We ran vdW-DF2 on Zn(In) (site 1 of 3) in Au4In7Bi (P-43m) (1 in 14) (remark: doubtful: it includes the strain energy of another functional's geometry) and found that its substitution energy is 0.10 eV.